Calculated properties

## CaAg3In2 in C2/m
r²SCAN results
optical dielectric constant (real part, 633 nm): -11
optical dielectric constant (imaginary part, 633 nm): 18

## trigonal Ca$_3$LaPt$_8$ in P3m1
r²SCAN results
optical dielectric constant (real part, 633 nm): -2.9
optical dielectric constant (imaginary part, 633 nm): 19